Computed values

Calculations on potassium iodate (KIO₃) [R3, no. 146] with DFT (r2SCAN) yield a shortest I–O bond length of 1.81 angstrom and a shortest K–O bond length of 2.75 angstrom.
With DFT (r2SCAN), we obtain for Tb₃Rh₄Ge₁₃ [Pm3̄n, no. 223] a shortest Rh–Ge bond length of 2.48 angstrom, a closest Ge–Ge contact distance of 2.63 angstrom and a shortest Tb–Ge bond length of 3.12 angstrom.
Calculations on LaAuGe [P63/mmc] with DFT (r2SCAN) yield a shortest Au–Ge bond length of 2.58 angstrom and a shortest La–Au bond length of 3.32 angstrom.
Calculations on RbErP2Se7 [C2] with r2SCAN+rVV10 yield a shortest P–Se bond length of 2.18 angstrom, a shortest Er–Se bond length of 2.80 angstrom and a shortest Rb–Se bond length of 3.47 angstrom.